DFT results

| crystal | symmetry | theory | photon energy at which the direct absorption coefficient reaches 1 μm⁻¹ [eV] | calculated onset–gap separation (E_onset − E_gap) [eV] | photon energy at which the direct absorption coefficient reaches 10 μm⁻¹ [eV] | optical absorption coefficient for vertical transitions at a wavelength of 589 nm [per μm] | ideal solar cell efficiency for a 0.5 μm thick absorber with direct absorption only [%] |
|---|---|---|---|---|---|---|---|
| CaPbGa4O8 | Imm2, #44 | r2SCAN shifted to the HSE06 gap | 4.80 | 0.00 | 5.01 | 0.00 | 0.0 |
| NHS2O4Cl2 | P2_1/c, #14 | r2SCAN+rVV10 shifted to the HSE06 gap | 6.08 | 0.13 | 6.54 | 0.00 | 0.0 |